DFT results

VMoNbC3 (Imm2) by r²SCAN => volume per atom 10.2 Å^3/atom
Br2 H5 N1 (No. 44), on the lattice of H5NCl2 by PBEsol+D3(BJ) (remark: without LO-TO splitting) => highest Γ-point phonon frequency 3108 cm^-1
Ba1 Bi2 O4 (No. 12), at 4.5 GPa by MACE-MPA-0+D3(BJ) (machine-learned potential) (remark: without LO-TO splitting) => highest Γ-point phonon frequency 645 cm^-1
B1 Pt2 (No. 194), +1.5% biaxial strain in the (0001) plane by r2SCAN+SOC => mean density of states in a window of roughly ±0.2 eV centred on EF 0.530 states/eV per atom, E(ε) − E(0) 5.778 meV atom⁻¹, avg. in-plane stress (+ = tension) 4.720 GPa
P2 Sc1 Ta1 Ti2 (No. 107) by GGA-PBEsol => bulk elastic modulus 165 GPa
Au1 Br2 Cl1 K4 (No. 10) by r²SCAN => computed bandgap energy 3.61 eV
Cs1 Rb1 Sb2 Zn2 (No. 164) by PET-OMat-S (machine-learned potential) => bulk elastic modulus 23 GPa
RbYTe2 (R3m) by SCAN => formation energy per atom -1.59 eV atom⁻¹
P1 S2 Sc1 (No. 8) by r²SCAN => volume per atom 24.0 Å^3/atom
F6 Nb1 Zn1 (No. 149) by OFR2 => volume per atom 12.6 Å^3/atom
Zr3C2 (P-3m1) by PET-MAD-S 1.6 (machine-learned potential) (remark: without LO-TO splitting) => highest Γ-point phonon frequency 573 cm^-1
Ca1 Eu1 Ge6 Pd1 Pt1 (No. 38) by HSE => formation energy per atom -0.61 eV atom⁻¹